Simulation summary

| Crystal | Case | Method | Remark | Result |
|---|---|---|---|---|
| bare, unpassivated (110) RuAl | N atom (in C2H7NSi; bonded to 2 C and Si, and to Al of the surface) of reacted SiH3(NMe2) (split into C2H7NSi (on Al and Ru) and 2 × H (on Ru)), adsorption density 1.00 nm⁻² | RPBE ΔSCF on r²SCAN+rVV10 geometries | not checked against measurements; other products may be lower | core-level N 1s binding-energy shift (relative to N bonded to 2 C and Si in gaseous SiH3(NMe2), after adding the adsorbate-free surface's work function) -1.22 eV |
| β-Si3N4(0001) with NH2 and NH coverages of 6.0 and 6.0 nm⁻² | band of the rock of NH2 bonded to Si (4 modes per cell) at the reacting site before the step N-H* + SiMe3(NMe2) → N-SiMe2(NMe2)* + CH4, cell covering 1.5 square nanometres | GGA-PBEsol | such values missed their lab check in r2SCAN+rVV10 | intensity-weighted band center in the harmonic approximation 866 cm-1 |
| amorphous In-Ga-Zn oxide (In:Ga:Zn = 5:1:6) | O atom (bonded to 3 In and 1 Zn; 3.31 Å from the defect) at interstitial H (charge +1; as a hydroxyl; nearest metals Zn at 2.3 Å, In at 2.4 Å, In at 2.5 Å, Zn at 2.6 Å and In at 3.0 Å) | r²SCAN | not checked against measurements; a learned potential made the glass; without the cell's charged background, about 0.2 eV higher per unit of positive charge; with the core hole its sign may differ | O 1s BE shift (initial state only) vs. mean O BE of the defect-free film -0.30 eV; O 1s BE shift (initial state only, same atom, defective minus pristine) 0.09 eV |
| I-atom loss on electron ionization of gaseous IrOI (products: IrO⁺ + I + 2 e⁻) | - | ωB97M-V//ωB97X-D3(BJ) | not checked against measurements; a ground state's spin is unsure; spin-contaminated | thermodynamic threshold (T = 0 K) 11.99 eV |
| the aqueous equilibrium [Ni(C2H3O2)(H2O)5]⁺ + C2H3O2⁻ ⇌ [Ni(C2H3O2)2(H2O)3] + 2 H2O | ligand, in any protonation state: acetate | PBE0-D3(BJ)/SMD//B3LYP-D4 with 12 explicit outer waters | the same calculation in ωB97M-V/SMD missed its lab check; the method's mean absolute error on like measurements is 2.2 log units | log10 of the stability constant at 25 °C 0.7 |
| clean Si(001)-2×1 | reaction Si2H6(g) → Si2H5* + H* (dissociative adsorption) at neighbouring atoms of two dimers in one row (bare Si and bare Si), 2.36 nm² cell | transition-state theory on rev-vdW-DF2//r²SCAN+rVV10 | r2SCAN+rVV10 missed its lab check on barriers | log10 of the number of barrier crossings per second per free site from the gas at 1 Torr, 400 °C 3.7; log10 of the number of barrier crossings per second per free site from the gas at 1 Torr, 600 °C 3.1; log10 of the number of barrier crossings per second per free site from the gas at 1 Torr, 800 °C 2.8; log10 of the number of barrier crossings per second per free site from the gas at 1 Torr, 1000 °C 2.6; log10 of the rate coefficient in s⁻¹ for crossing the barrier out of the adsorbed state at 400 °C 10.3; log10 of the rate coefficient in s⁻¹ for crossing the barrier out of the adsorbed state at 600 °C 10.6 |
| aqueous-phase [In(C2H7NO)2(H2O)2]3+ | octahedral, singlet, ligand bound by 2 alcohol OH and 2 amine N, protonated at coordinated alcohol O ×2; ligand, in any protonation state: ethanolamine | B3LYP-D4/C-PCM with 12 explicit outer waters | - | mean In–N_amine distance 2.238 Å; mean bond length from In to the ligand's alcohol OH 2.283 Å; average In–OH₂ bond length 2.196 Å; number of solute–H···OH₂ hydrogen bonds to the outer waters 8; number of hydrogen bonds donated to the solute by outer-shell water molecules 4 |
| interstitial S at the asymmetric 70° grain boundary (10 -6 -4 1)/(8 -6 -2 -9) in hcp Ru | site ranked 2 of 76 from the most stable by a learned potential, 0.99 solute atoms per nm² | RPBE | not checked against measurements; the solute changed the boundary's structure | energy of segregation from the most favorable bulk Ru site (negative for exothermic segregation) -2.57 eV |